Q: What does PBEsol give for zinc-blende cadmium sulfide (F-43m, #216) (remark: doubtful)?
A: The ε∞ (isotropic average) is 6.428 and the zero-frequency electronic refractive index (directional average) is 2.535.
As measured, it has an electronic permittivity of 5.27 (zincblende) and a refractive index of 2.5 (hawleyite, at 589 nm).

Q: What does PBE give for TiZrBa2O6 (Fm-3m, #225) (at 10 GPa)?
A: The ε∞ (isotropic average) is 5.609.

Task: estimate the PBE result for Zn3MgO4 (P3m1, #156) (remark: doubtful).
Answer: ε∞ (isotropic average) 4.389 and zero-frequency electronic refractive index (directional average) 2.095

Q: What does PBE give for ScIn3N4 (P-43m, #215) (on the lattice of Y3ScN4) (remark: doubtful)?
A: The ε∞ (isotropic average) is 8.851.